Simulation summary

We ran hybrid DFT (HSE06) on ordered InP$_{0.8}$As$_{0.2}$ (space group Imm2, orthorhombic) and found that its theoretical lowest direct bandgap is 1.158 eV.